Computed values

| formula | space group | functional | remark | E_f [eV atom⁻¹] |
|---|---|---|---|---|
| Cu2 In1 La2 | No. 71 | PET-OMat-S (machine-learned potential) | - | -0.34 |
| Ag1 Ge2 Ni1 Y1 | No. 119 | OFR2 | doubtful: it includes the strain energy of another functional's geometry | -0.48 |
| Bi2 Ca1 Mg2 | No. 164 | PET-OMAD-S (machine-learned potential) | - | -0.58 |
| Pb5SSe4 | R3m | r2SCAN | - | -0.49 |
| TaS | P-6m2 | PET-OMAD-S (machine-learned potential) | - | -0.86 |
| Ag5 Au2 Na1 | No. 65 | PET-MAD-S 1.6 (machine-learned potential) | - | -0.08 |
| Na2 O1 Te1 Zn1 | No. 123 | r2SCAN+D3(BJ) | doubtful: it includes the strain energy of another functional's geometry | -1.16 |
| ordered Hf0.5Zr1.5In | No. 164 | PBEsol | - | -0.27 |
| TaPt | Pmma | PBEsol | - | -0.65 |
| Sb1 Zr3 | No. 221 | HSE06 | doubtful: it includes the strain energy of another functional's geometry | -0.47 |
| Al2 Cu2 S1 Se1 Te2 | No. 5 | HSE06 | - | -0.66 |
| Al2 Ca1 Cu2 Sc1 | No. 164 | LDA | - | -0.36 |
| La4Se5S | P-1 | PBEsol | - | -1.92 |
| Cd1 N2 Si1 | No. 122 | RPA@r2SCAN | - | -0.66 |
| Ni2 Sc1 Si2 | No. 139 | PBEsol | - | -0.86 |
| As3 B2 Ga1 | No. 156 | PET-OMAD-S (machine-learned potential) | - | 0.06 |